Formula & Theory & d(adsorbate–site) [Å] & Vacuum level shift [eV] \\
\hline
H₂O/LiF(001) (Na site, ε = −2%) & PBE-D3 & 2.39 & 0.15 \\